DFT results

| formula | system | method | remark | O 1s binding energy shift without final-state effects, relative to the O average in the defect-free film [eV] | initial-state O 1s core-level binding energy shift relative to the same atom in the defect-free structure [eV] |
|---|---|---|---|---|---|
| low-density amorphous InGaZnO$_{4}$ (5.24 g/cm³) | O atom (bonded to 4 In; 3.41 Å from the defect) at interstitial H (charge +1; as a hydroxyl; nearest metals In at 2.6 Å, In at 2.6 Å, In at 2.9 Å, Ga at 3.1 Å and In at 3.1 Å) | r2SCAN | not checked against measurements; a learned potential made the glass; without the cell's charged background, about 0.2 eV higher per unit of positive charge; with the core hole its sign may differ | 0.58 | 0.25 |